Calculated properties

We ran r²SCAN+rVV10 on CaBa2Sb2 (Pnma, no. 62) (temperature: 300) and found that its lattice thermal conductivity in its best direction at 300 K by the Boltzmann equation in r2SCAN is 0.68 W/(m K), its mean lattice thermal conductivity with one isotope of each element at 300 K by the Boltzmann equation in r2SCAN is 0.53 W/(m K), its share of the heat-carrying phonons' scattering that is by four-phonon collisions at 300 K by the Boltzmann equation in r2SCAN is 14.0 %, its free path beyond which half of the heat is carried at 300 K by the Boltzmann equation in r2SCAN is 7.1 nm, its lattice thermal conductivity along a at 300 K by the Boltzmann equation in r2SCAN is 0.38 W/(m K) and its lattice thermal conductivity along b at 300 K by the Boltzmann equation in r2SCAN is 0.68 W/(m K).
We ran r²SCAN+rVV10 on Ga4Cu2Te7 (C2, no. 5) (temperature: 300) and found that its lattice thermal conductivity in its best direction at 300 K by the Boltzmann equation in r2SCAN is 6.72 W/(m K), its mean lattice thermal conductivity with one isotope of each element at 300 K by the Boltzmann equation in r2SCAN is 6.27 W/(m K), its share of the heat-carrying phonons' scattering that is by four-phonon collisions at 300 K by the Boltzmann equation in r2SCAN is 10.1 %, its free path beyond which half of the heat is carried at 300 K by the Boltzmann equation in r2SCAN is 143.7 nm, its lattice thermal conductivity along a at 300 K by the Boltzmann equation in r2SCAN is 6.62 W/(m K) and its lattice thermal conductivity along b at 300 K by the Boltzmann equation in r2SCAN is 6.07 W/(m K).
We ran r2SCAN on alpha-NaAlO2 (R-3m) (temperature: 300) and found that its lattice thermal conductivity in its best direction at 300 K by the Boltzmann equation in r2SCAN is 27.83 W/(m K), its mean lattice thermal conductivity with one isotope of each element at 300 K by the Boltzmann equation in r2SCAN is 22.99 W/(m K), its share of the heat-carrying phonons' scattering that is by four-phonon collisions at 300 K by the Boltzmann equation in r2SCAN is 7.0 %, its free path beyond which half of the heat is carried at 300 K by the Boltzmann equation in r2SCAN is 14.4 nm, its lattice thermal conductivity along a at 300 K by the Boltzmann equation in r2SCAN is 27.83 W/(m K) and its lattice thermal conductivity along b at 300 K by the Boltzmann equation in r2SCAN is 27.83 W/(m K).
When TaAu2CuTe4 (P-42m, no. 111) (temperature: 300) is calculated with r2SCAN, the lattice thermal conductivity in its best direction at 300 K by the Boltzmann equation in r2SCAN is 2.33 W/(m K), the mean lattice thermal conductivity with one isotope of each element at 300 K by the Boltzmann equation in r2SCAN is 2.22 W/(m K), the share of the heat-carrying phonons' scattering that is by four-phonon collisions at 300 K by the Boltzmann equation in r2SCAN is 13.0 %, the free path beyond which half of the heat is carried at 300 K by the Boltzmann equation in r2SCAN is 137.7 nm, the lattice thermal conductivity along a at 300 K by the Boltzmann equation in r2SCAN is 2.16 W/(m K) and the lattice thermal conductivity along b at 300 K by the Boltzmann equation in r2SCAN is 2.16 W/(m K).
We ran r2SCAN on Zr2CoCuSn2 (P-4m2) (temperature: 300) and found that its lattice thermal conductivity in its best direction at 300 K by the Boltzmann equation in r2SCAN is 13.70 W/(m K), its mean lattice thermal conductivity with one isotope of each element at 300 K by the Boltzmann equation in r2SCAN is 13.60 W/(m K), its share of the heat-carrying phonons' scattering that is by four-phonon collisions at 300 K by the Boltzmann equation in r2SCAN is 3.7 %, its free path beyond which half of the heat is carried at 300 K by the Boltzmann equation in r2SCAN is 42.6 nm, its lattice thermal conductivity along a at 300 K by the Boltzmann equation in r2SCAN is 13.70 W/(m K) and its lattice thermal conductivity along b at 300 K by the Boltzmann equation in r2SCAN is 13.70 W/(m K).
When Pt4Cu2SiB2S10 (P2221, no. 17) is calculated with r2SCAN, the lattice thermal conductivity in its best direction at 300 K by the Boltzmann equation in r2SCAN is 18.53 W/(m K).
When half-Heusler TiNiSn (F-43m) is calculated with r2SCAN, the lattice thermal conductivity in its best direction at 300 K by the Boltzmann equation in r2SCAN is 17.69 W/(m K).
When zinc germanium nitride (Pmc21, no. 26) (temperature: 300, grain: 20) is calculated with r2SCAN, the lattice thermal conductivity in its best direction at 300 K by the Boltzmann equation in r2SCAN is 84.13 W/(m K), the mean lattice thermal conductivity with one isotope of each element at 300 K by the Boltzmann equation in r2SCAN is 80.44 W/(m K), the share of the heat-carrying phonons' scattering that is by four-phonon collisions at 300 K by the Boltzmann equation in r2SCAN is 4.0 %, the free path beyond which half of the heat is carried at 300 K by the Boltzmann equation in r2SCAN is 413.9 nm, the lattice thermal conductivity along a at 300 K by the Boltzmann equation in r2SCAN is 84.13 W/(m K) and the lattice thermal conductivity along b at 300 K by the Boltzmann equation in r2SCAN is 59.83 W/(m K).